Computed values

r2SCAN on HSE06 geometries gives Ti on Hf's site next to Y on Hf's site in HfZrO4 (Pc) (polar orthorhombic phase, Hf and Zr in alternate (001) planes, charge 0, spin 1/2, about C1 symmetry, nucleus: O with 1 Hf at 2.13 Å, 1 Ti at 2.14 Å, 1 O at 2.26 Å and 1 Zr at 2.27 Å, with the most spin) (remark: a lower, rearranged state exists; in a test radical the isotropic part was over 25% off the all-electron value) a Fermi contact hyperfine coupling a_iso of ¹⁷O of -87.9 MHz and an anisotropic part b of the ¹⁷O hyperfine interaction (A∥ = a_iso + 2b) of -88.4 MHz.

r2SCAN on HSE06 geometries gives a defect pair of substitutional niobium on the hafnium site and substitutional zirconium on the hafnium site in monoclinic hafnia (charge 0, spin 1/2, about C1 symmetry, nucleus: O with 1 Nb at 2.04 Å, 1 Zr at 2.04 Å and 1 Hf at 2.14 Å, 2.04 Å from the atom with the most spin) (remark: in a test radical the isotropic part was over 25% off the all-electron value) a Fermi contact hyperfine coupling a_iso of ¹⁷O of 0.12 MHz and an anisotropic part b of the ¹⁷O hyperfine interaction (A∥ = a_iso + 2b) of -3.43 MHz.

PBEsol on HSE06 geometries predicts that a defect pair of substitutional silicon on the aluminum site and hydrogen in an interstitial position in theta-aluminum oxide (charge +1, spin 1/2, on the Al site with 4 O at a mean 1.77 Å, about C1 symmetry, nucleus: O with 3 Al at 1.76 to 1.86 Å, 2.27 Å from the atom with the most spin) (remark: this charge is never the stable one) has a Fermi contact hyperfine coupling a_iso of ¹⁷O of -27.4 MHz, an anisotropic part b of the ¹⁷O hyperfine interaction (A∥ = a_iso + 2b) of -5.57 MHz, a quadrupolar coupling constant χ of oxygen-17 of 2.78 MHz and a net unpaired spin inside the atomic Voronoi polyhedron of 0.034 electrons.

DD-PBE0 on HSE06 geometries predicts that a defect pair of substitutional germanium on the lanthanum site and substitutional silicon on the lanthanum site in hexagonal lanthana (charge +1, spin 1/2, about C1 symmetry, nucleus: O with 1 Ge at 1.80 Å and 3 La at 2.51 to 2.72 Å, 1.8 Å from the atom with the most spin, mean of 2 alike) (remark: this charge is never the stable one) has a Fermi contact hyperfine coupling a_iso of ¹⁷O of -39.9 MHz, an anisotropic part b of the ¹⁷O hyperfine interaction (A∥ = a_iso + 2b) of -16.8 MHz, a quadrupolar coupling constant χ of oxygen-17 of -5.16 MHz and a net unpaired spin inside the atomic Voronoi polyhedron of 0.098 electrons.

HSE06 gives substitutional mercury on the tin site in tetragonal rutile stannic oxide (charge 0, spin 1, about D2h symmetry, nucleus: O with 2 Sn at 2.04 to 2.05 Å and 1 Hg at 2.17 Å, 2.17 Å from the atom with the most spin, mean of 4 alike) a Fermi contact hyperfine coupling a_iso of ¹⁷O of -29.3 MHz, an anisotropic part b of the ¹⁷O hyperfine interaction (A∥ = a_iso + 2b) of -20.7 MHz, a quadrupolar coupling constant χ of oxygen-17 of 8.71 MHz, an asymmetry parameter η of 0.45, a net unpaired spin inside the atomic Voronoi polyhedron of 0.245 electrons and a site-projected net spin of s character (PAW sphere) of 0.009 electrons.

DD-PBE0 on HSE06 geometries predicts that substitutional potassium on the gallium site in beta-gallium(III) oxide (charge +2, spin 2, on the Ga site with 4 O at a mean 1.84 Å, about C1 symmetry, nucleus: O with 2 Ga at 1.85 to 1.87 Å and 1 K at 2.29 Å, 3.77 Å from the atom with the most spin) (remark: a lower, rearranged state exists; the ground state is unsure) has a Fermi contact hyperfine coupling a_iso of ¹⁷O of -16.9 MHz, an anisotropic part b of the ¹⁷O hyperfine interaction (A∥ = a_iso + 2b) of -25.6 MHz and a net unpaired spin inside the atomic Voronoi polyhedron of 0.641 electrons.

r2SCAN on HSE06 geometries gives a defect pair of substitutional carbon on the oxygen site and substitutional magnesium on the zirconium site in baddeleyite (zirconium dioxide) (charge 0, spin 1, on the O site with 3 Zr at a mean 2.09 Å, about C1 symmetry, nucleus: O with 4 Zr at 2.11 to 2.32 Å, 2.61 Å from the atom with the most spin) (remark: in a test radical the isotropic part was over 25% off the all-electron value) a Fermi contact hyperfine coupling a_iso of ¹⁷O of -14.6 MHz and an anisotropic part b of the ¹⁷O hyperfine interaction (A∥ = a_iso + 2b) of -3.23 MHz.

r2SCAN on HSE06 geometries gives substitutional cobalt on the germanium site in tetragonal germania (charge 0, spin 1/2, about D2h symmetry, nucleus: O with 2 Ge at 1.86 to 1.91 Å and 1 Co at 1.87 Å, 1.87 Å from the atom with the most spin, mean of 4 alike) (remark: in a test radical the isotropic part was over 25% off the all-electron value) a Fermi contact hyperfine coupling a_iso of ¹⁷O of -2.35 MHz and an anisotropic part b of the ¹⁷O hyperfine interaction (A∥ = a_iso + 2b) of 5.20 MHz.